{"compound": "MnFe3B4", "space_group": "No. 15", "method": "HSE06", "remark": "doubtful: it includes the strain energy of another functional's geometry", "energy relative to the Pmm2 order [meV/atom]": 13.80}
{"compound": "ordered HgGeSe0.5S0.5", "space_group": "No. 42", "method": "LDA", "remark": "doubtful: it includes the strain energy of another functional's geometry", "energy relative to the Pmm2 order [meV/atom]": -4.696}
{"compound": "ordered In0.25Al0.75As", "space_group": "No. 7", "method": "vdW-DF3-opt2", "remark": "doubtful: it includes the strain energy of another functional's geometry", "energy relative to the Pmm2 order [meV/atom]": 0.937}
{"compound": "SiSSe", "space_group": "No. 119", "method": "r2SCAN+D3(BJ)", "energy relative to the Pmm2 order [meV/atom]": 0.754}